Simulation summary

[r²SCAN] Ca4SbAsO (I4mm): maximum thickness-extensional electromechanical coupling coefficient k_t² = 5.9 %, largest longitudinal piezoelectric strain constant d_33* = 11.3 pC/N, e_33,max = 0.87 C m⁻², maximum piezoelectric voltage constant g_33 over all directions = 77.7 mV m/N, hydrostatic piezoelectric charge coefficient = 6.5 pC/N, highest shear piezoelectric constant d of any crystal cut = 10.6 pC/N
[r²SCAN] SrMgSbH (#156): maximum thickness-extensional electromechanical coupling coefficient k_t² = 20.5 %, largest longitudinal piezoelectric strain constant d_33* = 39.1 pC/N, e_33,max = 1.12 C m⁻², largest transverse piezoelectric stress coefficient e31,f of a film clamped in plane = 0.72 C m⁻², maximum piezoelectric voltage constant g_33 over all directions = 215.8 mV m/N, maximum piezoelectric energy-harvesting FOM (e31,f)²/(ε_0ε_r) = 3.3 GPa
[r²SCAN] SrCa3Sb2O (Imm2): maximum thickness-extensional electromechanical coupling coefficient k_t² = 14.5 %, largest longitudinal piezoelectric strain constant d_33* = 25.6 pC/N, e_33,max = 1.28 C m⁻², maximum piezoelectric voltage constant g_33 over all directions = 135.6 mV m/N, hydrostatic piezoelectric charge coefficient = 14.1 pC/N, highest shear piezoelectric constant d of any crystal cut = 27.1 pC/N